With PBEsol, we obtain for Sr2Ru4Si3Ge in Amm2 (remark: doubtful: it relaxed to a cell whose proportions differ from the given one's by over 8%) a vL (polycrystal) of 5.130 km s⁻¹, a transverse acoustic velocity vT in polycrystalline form of 3.105 km s⁻¹ and an elastic-constant Debye temperature TD of 390.0 K.
With PBEsol, we obtain for TlCs4ICl4 in I4/m a vL (polycrystal) of 2.339 km s⁻¹, a transverse acoustic velocity vT in polycrystalline form of 1.241 km s⁻¹ and an elastic-constant Debye temperature TD of 119.3 K.
Calculations on LaYRu2Co2B4 in C222 with HSE06 yield a vL (polycrystal) of 5.758 km s⁻¹, a transverse acoustic velocity vT in polycrystalline form of 3.273 km s⁻¹ and an elastic-constant Debye temperature TD of 451.0 K.
With PET-OMAD-S (machine-learned potential), we obtain for WN in Pm-3m a vL (polycrystal) of 6.587 km s⁻¹, a transverse acoustic velocity vT in polycrystalline form of 3.758 km s⁻¹ and an elastic-constant Debye temperature TD of 552.3 K.
Calculations on TaV5N3 in Cm with PBEsol yield a vL (polycrystal) of 7.707 km s⁻¹, a transverse acoustic velocity vT in polycrystalline form of 4.286 km s⁻¹ and an elastic-constant Debye temperature TD of 645.1 K.
With PBEsol, we obtain for AlZr2Si2 in Immm a vL (polycrystal) of 6.974 km s⁻¹, a transverse acoustic velocity vT in polycrystalline form of 4.033 km s⁻¹ and an elastic-constant Debye temperature TD of 519.5 K.
Calculations on In4BAsP2Sb2 in Cm with PBEsol yield a vL (polycrystal) of 4.316 km s⁻¹, a transverse acoustic velocity vT in polycrystalline form of 2.369 km s⁻¹ and an elastic-constant Debye temperature TD of 266.3 K.
Calculations on Mg2Ge2PBiAs2 in C2 with PBEsol yield a vL (polycrystal) of 4.105 km s⁻¹, a transverse acoustic velocity vT in polycrystalline form of 2.121 km s⁻¹ and an elastic-constant Debye temperature TD of 239.2 K.
With PBEsol, we obtain for ZrTi3Zn2N2 in Pm a vL (polycrystal) of 6.241 km s⁻¹, a transverse acoustic velocity vT in polycrystalline form of 3.396 km s⁻¹ and an elastic-constant Debye temperature TD of 474.5 K.
With PBEsol, we obtain for Ga4AlP3As2 in Imm2 a vL (polycrystal) of 5.749 km s⁻¹, a transverse acoustic velocity vT in polycrystalline form of 3.322 km s⁻¹ and an elastic-constant Debye temperature TD of 397.0 K.
With MACE-MPA-0 (machine-learned potential), we obtain for Ca3BaTe4 in Pm-3m a vL (polycrystal) of 3.837 km s⁻¹, a transverse acoustic velocity vT in polycrystalline form of 2.248 km s⁻¹ and an elastic-constant Debye temperature TD of 224.1 K.
Calculations on Pd5V in Cmmm with PBEsol yield a vL (polycrystal) of 5.286 km s⁻¹, a transverse acoustic velocity vT in polycrystalline form of 2.662 km s⁻¹ and an elastic-constant Debye temperature TD of 366.9 K.
With PBEsol, we obtain for InCo3Mn2 in Cmmm a vL (polycrystal) of 5.924 km s⁻¹, a transverse acoustic velocity vT in polycrystalline form of 3.188 km s⁻¹ and an elastic-constant Debye temperature TD of 460.4 K.
With PET-OMat-S (machine-learned potential), we obtain for BiNaK2 in F-43m a vL (polycrystal) of 2.425 km s⁻¹, a transverse acoustic velocity vT in polycrystalline form of 1.240 km s⁻¹ and an elastic-constant Debye temperature TD of 124.6 K.
Calculations on Ti3W6AlTa2 in Imm2 with PBEsol yield a vL (polycrystal) of 4.690 km s⁻¹, a transverse acoustic velocity vT in polycrystalline form of 2.347 km s⁻¹ and an elastic-constant Debye temperature TD of 311.3 K.
With PET-OMat-S (machine-learned potential), we obtain for MgCuIn in F-43m a vL (polycrystal) of 3.883 km s⁻¹, a transverse acoustic velocity vT in polycrystalline form of 1.808 km s⁻¹ and an elastic-constant Debye temperature TD of 221.3 K.